At the PBEsol on HSE06 geometries level, a defect pair of substitutional F on the O site and substitutional Sc on the Hf site in m-HfO2 (charge +1, spin 1/2, on the O site with 3 Hf at a mean 2.08 Å, about C1 symmetry, nucleus: Hf with 7 O at 2.04 to 2.23 Å, 2.23 Å from the atom with the most spin) (remark: the isotropic part lacks core polarization) shows a ¹⁷⁷Hf isotropic hyperfine parameter a_iso of -11.0 MHz and a dipolar ¹⁷⁷Hf hyperfine coupling constant T (A∥ = a_iso + 2T) of -0.32 MHz.